Within rev-vdW-DF2//r²SCAN+rVV10, the reaction C4H12NSi* + H2O → C4H13NOSi + H* at a full inhibitor layer of bis(dimethylamino)dimethylsilane (bound by SiMe2(NMe2)2 + H* → SiC4H12N* + C2H7N; 2.0 per nm²) on a-TiO2 with a surface OH coverage of 4.1 per nm² (surface cell area 1.46 nm²) (remark: r2SCAN+rVV10 missed its lab check on layers' densities and losses; one patch of a glass that a learned potential made) is found to have an activation energy from the adsorbed state of 1.06 eV, a TS energy relative to separated reactants of 0.45 eV, an energy of the adsorbed products relative to the separated reactants of -0.28 eV, an energy of the separated products relative to the separated reactants of 0.96 eV and a desorption energy of the gaseous by-product of 1.24 eV.
Within ωB97M-V//r²SCAN+rVV10, the reaction Si-H* + GeH4 → Si-GeH3* + H2 on Si(110), with one H on each top Si atom (1.25 nm² cell) (remark: not checked against measurements) is found to have a reaction energy (from the separated reactants to the separated products, with the product in its lowest form found) of -0.17 eV.
An In atom (bonded to 6 O; 2.38 Å from the defect) at an O vacancy (charge +2; the missing O was bonded to 4 In; nearest metals In at 2.2 Å, In at 2.4 Å, In at 2.4 Å, In at 2.4 Å and Zn at 3.6 Å) in amorphous multicomponent oxide with In, Ga and Zn cations in a mole ratio of 5:1:3 was studied in r2SCAN (remark: not checked against measurements; a learned potential made the glass; without the cell's charged background, about 0.2 eV higher per unit of positive charge; with the core hole its sign may differ), where its initial-state In 1s core-level shift (CLS) from the mean In binding energy in the defect-free film equals 0.00 eV and its initial-state indium 1s core-electron binding energy minus that of the same atom without the defect equals 0.16 eV.
Within optB86b-vdW, a parallel bilayer of ZrSe2 on GaSe in AbbA CaB stacking (sites lettered from the bottom, anions in capitals, strained to a common lattice) (remark: not checked against measurements; sensitive to the choice of valence shells) is found to have an interlayer sliding energy relative to the AbbA BcA registry of 15.77 meV per unit cell and an interlayer distance between facing atomic planes of 3.180 Å.
Within rev-vdW-DF2//r²SCAN+rVV10, the reaction tBuCOOH → O2CtBu* + H* (by O-H scission, opening one of the surface's Si-O bonds; tBuCOOH = pivalic acid) on a-SiO2 with a surface OH coverage of 4.1 per nm² (surface cell area 1.45 nm²) (remark: not checked against measurements; one patch of a glass that a learned potential made; the slab has a lower form) is found to have a ΔE_rxn (separated reactants → adsorbed products, surface annealed) of -0.44 eV.
Within r²SCAN ΔSCF, a metal with a share of the trapped electrons at an O vacancy holding one H (charge -1; with two electrons trapped on metals) in melt-quenched amorphous InGaZnO4 (quench rate 3 K/ps) (remark: not checked against measurements; a learned potential made the glass; some sites may ionize in a larger cell; some sites include a lasting rearrangement of the glass; most sites are probably less stable than at charge +1) is found to have a 1σ spread of the In 3d core-level binding-energy shift over 16 sites where that atom is In of 0.19 eV.
Within PBEsol + Boltzmann transport with a constant relaxation time, B3CNb3 in Cmcm, orthorhombic (at the r2SCAN equilibrium geometry, lattice constants ordered c < a < b) (remark: the same calculation in r2SCAN missed its lab check on Hall coefficients for a constant mean free path; so anisotropic that a polycrystal's value can lie far from the mean) is found to have an ordinary Hall coefficient R0 at 295 K in a weak field parallel to a (negative for electron-like carriers) of -6.56 ×10⁻¹⁰ m³/C, an ordinary low-field Hall coefficient RH for B ∥ b at 295 K (negative for electrons) of -2.44 ×10⁻¹⁰ m³/C, an ordinary weak-field Hall coefficient at 295 K with the field along the c axis (negative for electron-like carriers) of -4.64 ×10⁻¹⁰ m³/C and an orientationally averaged weak-field ordinary Hall coefficient at 295 K of -4.55 ×10⁻¹⁰ m³/C.
gaseous AsMe2(SMe) (name: (methanethiolato)dimethylarsine) was studied in CCSD(T)//ωB97X-D3(BJ) (remark: not checked against measurements), where its ionisation energy (vertical) equals 8.53 eV and its IP_ad equals 7.99 eV.
Si on N's site next to Ti on Si's site in beta-Si3N4 in P63/m (charge +3, Cs symmetry, local vibrational mode: the highest of 4, mainly a stretch of N-Si) was studied in RPBE at r²SCAN's lattice (remark: may lie within the host's longitudinal optical band), where its harmonic wavenumber ν̃ equals 1132 cm^-1.
gaseous InHI⁺ (cation of: hydridoiodoindium) was studied in ωB97M-V//ωB97X-D3(BJ), where its ground-state multiplicity equals 1.
the product complex of the gas-phase abstraction MoO2Cl2 + H → MoO2Cl + HCl (doublet) was studied in PW6B95-D3(BJ)//ωB97X-D3(BJ) (remark: not checked against measurements), where its enthalpy at 298 K with respect to the infinitely separated reactants equals -63.3 kJ mol⁻¹.
Within PBEsol on r²SCAN geometries, a Pt substitutional on N in AlN2Ti in I41/amd, tetragonal (ordered phase of the alloy) (remark: not checked against measurements) is found to have a heat of solution of platinum (references: bulk Pt, N2) of 8.19 eV.
the gas-phase dissociative electron attachment e⁻ + Ir(OAc) → Ir + OAc⁻ was studied in PBE0-D3(BJ)//ωB97X-D3(BJ) (remark: not checked against measurements; a ground state's spin is unsure), where its Eth (thermochemical, 0 K) equals -0.10 eV.
Within RPBE//rev-vdW-DF2, SiH2* dissociation to SiH* and H* on C54-phase TiSi2(131) with mixed Si/Ti termination (indexed with a < b < c) (remark: not checked against measurements) is found to have an energy of reaction with all species adsorbed separately of 0.09 eV.
Within r2SCAN, a regular O atom near the interface of amorphous Al2O3 on amorphous In3GaZn2O8 (0.4 Å into the amorphous Al2O3 from interface 1, total charge +1, reaction: O-H → H on another O, sought towards the channel's middle) (remark: one path at one site in one model; not checked against measurements) is found to have an Ea,fwd of 0.04 eV, a reverse activation energy of 0.96 eV and a ΔE_rxn of -0.92 eV.
Within HISS, oxygen vacancy in amorphous indium–zinc oxide (In:Zn atomic ratio 2:1) (168-atom supercell, sample 2) (remark: a learned potential made the glass; not checked against measurements) is found to have an EC − ε(+2/0) with each charge state at its lowest-energy site of -0.56 eV.
W2N in I41/amd was studied in r2SCAN, where its bulk modulus equals 364 GPa.
Within PBE0-D3(BJ), the gas-phase reaction Zn(iBu)Cl → ZnHCl + Me2C=CH2 (remark: not checked against measurements) is found to have a single-step enthalpy barrier at 298 K of 193.1 kJ mol⁻¹ and an entropy of activation at 298 K and 1 bar (one step) of -9 J/(mol K).
Within optB86b-vdW, a SnSe2 bilayer with antiparallel layers shifting laterally from AbC AcB to AbC BaC stacking order (under 1 GPa of vertical compressive stress, atomic planes lettered upward, capitals mark anions) (remark: not checked against measurements) is found to have a cell parameter a (kept at the isolated-layer value) of 3.831 Å, a change in the electrostatic potential step (top vacuum minus bottom vacuum) of -74.9 mV, a switchable P_2D (half the absolute change in vertical dipole per area) of 0.331 pC/m, a second-order 2D elastic constant C11 of a single sheet of 62.9 N/m and a second-order 2D elastic constant C12 of a single sheet of 15.0 N/m.
The reaction BuSH → SBu* + H* (by S-H scission; BuSH = butanethiol) on aminated monoclinic HfO2(001), with 3.8 bridging NH2 and 3.8 bridging OH per nm² (1.06 nm² cell) was studied in ωB97M-V//r²SCAN+rVV10 (remark: not checked against measurements; the slab has a lower form), where its ΔE_rxn (separated reactants → adsorbed products, surface annealed) equals -0.83 eV.
a two-atom system of uncharged Ne and Lu in free space (lowest state found, head-on (180° c.m. scattering), c.m. energies) was studied in scalar-relativistic MP2 (remark: not checked against measurements), where its closest-approach distance at 1 eV equals 2.108 Å, its closest-approach distance at 3 eV equals 1.762 Å, its closest-approach distance at 10 eV equals 1.472 Å, its closest-approach distance at 30 eV equals 1.216 Å, its closest-approach distance at 300 eV equals 0.709 Å and its closest-approach distance at 1000 eV equals 0.505 Å.
gaseous Si(CF3)4 was studied in PBE0-D3(BJ), where its Si-L bond length (L bound through C) equals 1.935 Å, its intrinsic atomic orbital charge on the central Si equals 0.87 e and its q(Si) of the central atom from Bader analysis equals 2.73 e.
Al2O3 in R-3c, rhombohedral (corundum structure, equibiaxial tensile strain in the (11-20) plane, out-of-plane stress relaxed) was studied in PBEsol, where its mean in-plane Cauchy stress at a biaxial strain of 0.8% equals 3.90 GPa, its mean in-plane Cauchy stress at a biaxial strain of 2% equals 9.30 GPa, its mean in-plane Cauchy stress at a biaxial strain of 4% equals 17.0 GPa, its mean in-plane Cauchy stress at a biaxial strain of 6% equals 23.2 GPa and its mean in-plane Cauchy stress at a biaxial strain of 8% equals 27.9 GPa.
Within r²SCAN+rVV10 on rev-vdW-DF2 geometries, an ordered monolayer of the thiol C11H24OS (R-SH → RS* + ½ H2, R = 11-hydroxyundecyl) on pristine TiN(100) (grafting density 3.74 molecules/nm², 1 per simulation cell) (remark: this kind of calculation missed its lab check; such changes were mostly too negative) is found to have a work function difference (coated minus uncoated) of 0.98 eV.
Within r²SCAN+rVV10, HfCl4 on the bare ruthenium (10-10) surface (non-dissociative adsorption, θ = 1.09 nm⁻²) is found to have a Q_Bader(adsorbate), net of -0.34 e and an adsorption-induced work function change of 0.08 eV.
Within r²SCAN-D4//PBE0-D3(BJ), the gas-phase reaction Ga(NMe2)3 + H2S → Ga(NMe2)2(SH) + HNMe2 (remark: not checked against measurements; the reactants first form a complex; the barrier from the reactants' complex may be much higher) is found to have a single-step enthalpy barrier at 298 K from separated reactants of -19.2 kJ mol⁻¹.
Within harmonic transition-state theory on rev-vdW-DF2, the dissociation of adsorbed OH into adsorbed H and O on Al/Sc-terminated Al3Sc(111) (remark: this method missed its lab check on barriers) is found to have a lg(k_fwd/s⁻¹) at 200 °C of 4.9, a lg(k_fwd/s⁻¹) at 300 °C of 6.3, a lg(k_fwd/s⁻¹) at 400 °C of 7.3 and a 300 °C reverse rate constant per site at unit coverages, log10(k/s⁻¹) of -4.1.
Within LAK on r²SCAN geometries, an O atom (bonded to 1 Ga and 2 Zn; 3.88 Å from the defect) at interstitial H (charge -1; as H on metal; nearest metals Zn at 1.5 Å, Ga at 2.1 Å, In at 3.3 Å, Zn at 3.4 Å and Ga at 3.5 Å) in amorphous multicomponent oxide with In, Ga and Zn cations in a mole ratio of 1:2:1 (remark: such values missed their lab check; a learned potential made the glass; usually not the lowest form at this charge; includes a lasting rearrangement of the glass) is found to have a C_Q(¹⁷O) of 4.15 MHz.
the reactant complex of the gas-phase ligand exchange IrCl3 + Zn(C2H5)2 → Ir(C2H5)Cl2 + Zn(C2H5)Cl (triplet) was studied in ωB97X-D3(BJ), where its Ir-Cl bond length (bond that breaks during the reaction) equals 2.32 Å, its Ir-Cl Mayer bond order (bond broken by the reaction) equals 0.63, its Zn-C bond length (bond that breaks during the reaction) equals 2.40 Å, its Zn-C Mayer bond order (bond broken by the reaction) equals 0.33, its distance between the Ir and C atoms that become bonded in the reaction equals 4.00 Å and its Mayer bond order of the Ir–C bond formed in the reaction equals 0.00.
the reaction Al(N(CH3)2)Cl* → AlCl* + N(CH3)2* on Al-terminated Al3Ti(110) was studied in rev-vdW-DF2 (remark: this method puts whole depositions too far uphill), where its energy of reaction with all species adsorbed separately equals 0.44 eV.
The ligand transfer F* + SiHCl(CH3)2 → Cl* + SiHF(CH3)2, which hands Cl to the added Hf atom (originally bonded to 6 F) on HfF4(100) with an extra HfF4 formula unit (1.52 nm² supercell) was studied in rev-vdW-DF2//r²SCAN+rVV10 (remark: r2SCAN+rVV10 missed its lab check on barriers), where its activation barrier relative to the adsorbed state equals 0.73 eV, its TS energy relative to separated reactants equals 0.09 eV, its ETS − E_products(ads) equals 0.81 eV and its effective activation energy Ea,eff (largest uphill climb from any state to a later one, desorption included) equals 0.73 eV.
A C atom (in C4F5; bonded to 2 C, and to Ni of the surface) of reacted hexafluorobutadiene (split into C4F5 (on Ni and Si) and F (on Si)) on clean NiSi(010) surface (indexed in Pnma with b as the shortest axis) (coverage = 0.89/nm2) was studied in PBEsol ΔSCF on r²SCAN+rVV10 geometries (remark: its lab check passed, but had no case like this; the thin slab distorts; the surface is metastable, as it has a lower form; other products may be lower), where its binding energy Eb of the carbon 1s level with respect to the Fermi energy after calibration to one experimental line equals 283.35 eV.